{"formula": "molybdenum", "sg": "Im-3m", "case": "ordered substitutional alloy with Fe occupying 1/16 of the Mo sites, neutral Mo15Fe supercell, space group Pm-3m", "xc": "DFT-r2SCAN", "remark": "good to about 1 Å³", "solute-induced change in volume ΔV per atom of iron, referenced to the pure matrix [Å³]": -2.9}